At the r2SCAN+U level, monoclinic Li2Pb2CuB4O10 (C2/c, no. 15) shows a Pb 6s orbital occupancy per atom of 1.8, a DOS-weighted average of E − E_VBM over occupied Pb 6s states of -5.94 eV, a Pb 6p orbital occupancy per atom of 1.0, a DOS-weighted average of E − E_VBM over occupied Pb 6p states of -3.31 eV, a Cu 3d orbital occupancy per atom of 9.2 and a DOS-weighted average of E − E_VBM over occupied Cu 3d states of -3.37 eV. According to r2SCAN+rVV10, triclinic C16H14N2O4Zn (P-1, no. 2) has an elastic tensor component C24 of -1.7 GPa, an elastic tensor component C25 of 7.7 GPa, an elastic tensor component C26 of 3.7 GPa, an elastic tensor component C34 of -1.4 GPa, an elastic tensor component C35 of 3.7 GPa and an elastic tensor component C36 of -1.5 GPa.